DFT results

Crystal, Space group, System, Functional, Remark, Result
Fe2PtNi, I4/mmm, "neutral vacant Ni site, 32-atom cell", r2SCAN meta-GGA, -, DOS within ~0.4 eV of E_F 0.596 states/eV per atom; DOS spin polarization near E_F -57.01 %; net spin magnetic moment per cell 56.55 Bohr magnetons; largest on-site spin moment 3.169 Bohr magnetons
Ti3TaGa2C2, P3m1, -, r²SCAN+SOC, doubtful: it includes the strain energy of another functional's geometry, formation energy -0.8 eV per atom
BaPd2GeAs, I4/mmm, -, r2SCAN meta-GGA, -, a 4.448 Å; lattice parameter c 21.30 Å
Hf4Zr2CN5, C2/m, "(010) facet, 14.5 Å film", r²SCAN+SOC, -, DOS within ~0.2 eV of E_F 0.350 states/eV per atom
TiCu2, Cmcm, "(100) facet, 11.8 Å film", GGA-PBEsol, -, surface energy per unit area 2.4 J/m²
Nb2MoWSe8, Pmm2, -, r²SCAN+rVV10, -, atomic volume 21 A^3/atom
Mo3Ir, Pm-3n, "Hf substituting for Mo, 1 in 24", GGA-PBEsol, -, ΔE_sub -0.6 eV
CaZrP2, R-3m, "Ti substituting for Zr, 1 in 7", r2SCAN meta-GGA, -, DOS within ~0.4 eV of E_F 0.146 states/eV per atom
Mo3VSe8, P-6m2, -, r²SCAN+rVV10, -, largest on-site spin moment 1.090 Bohr magnetons
Mg6Se2STe3, P31m, -, PET-MAD-S 1.6 (machine-learned potential), -, formation energy -1.3 eV per atom
Hf4VGa3, I4/mcm, "(100) facet, 10.4 Å film", HSE06 hybrid DFT, -, DOS within ~0.2 eV of E_F 0.629 states/eV per atom
Y3Sc2InN6, Cmmm, "(010) surface, 14.2 Å film", HSE06 hybrid DFT, -, valence band maximum below the vacuum level 3.9 eV